DFT results

We ran r2SCAN+rVV10 on InMe3 adsorbed on bare α-quartz SiO2(0001), closed by siloxane bridges (coverage 0.70 per nm², intact) and found that its E_def(surface) is 0.02 eV, its E(adsorbate in adsorbed geometry) − E(relaxed free adsorbate) is 0.02 eV, its interaction energy between the deformed adsorbate and the deformed surface is -0.59 eV and its change in nonlocal dispersion energy on adsorption is -0.32 eV.
When NH3 adsorbed on amorphous HfO2 with 6.7 OH per nm² (coverage 0.84 per nm², intact) is calculated with r2SCAN+rVV10 (remark: one small patch, and a learned potential made the glass), the E_def(surface) is 0.20 eV, the E(adsorbate in adsorbed geometry) − E(relaxed free adsorbate) is 0.00 eV, the interaction energy between the deformed adsorbate and the deformed surface is -1.26 eV, the change in nonlocal dispersion energy on adsorption is -0.18 eV, the adsorption-induced change in zero-point energy is 0.11 eV and the highest adsorbate harmonic frequency is 3579 cm-1.
When H₂O on fluorinated α-Al₂O₃(0001) (5.1 terminal and 5.1 bridging F per nm²) (coverage 0.73 per nm², intact) is calculated with r2SCAN+rVV10 (remark: a bond of the surface opens), the E_def(surface) is 0.90 eV, the E(adsorbate in adsorbed geometry) − E(relaxed free adsorbate) is 0.05 eV, the interaction energy between the deformed adsorbate and the deformed surface is -2.41 eV, the change in nonlocal dispersion energy on adsorption is -0.13 eV, the adsorption-induced change in zero-point energy is 0.12 eV and the highest adsorbate harmonic frequency is 3807 cm-1.
We ran r2SCAN+rVV10 on the H₂S/Cu₂O(111) adsorption system with a bare substrate (coverage 0.81 per nm², intact) (remark: distant slab atoms move, so it may depend on the cell's size; the surface is metastable, as it has a lower form) and found that its E_def(surface) is 0.37 eV, its E(adsorbate in adsorbed geometry) − E(relaxed free adsorbate) is 0.01 eV, its interaction energy between the deformed adsorbate and the deformed surface is -1.65 eV, its change in nonlocal dispersion energy on adsorption is -0.16 eV, its adsorption-induced change in zero-point energy is 0.08 eV and its highest adsorbate harmonic frequency is 2595 cm-1.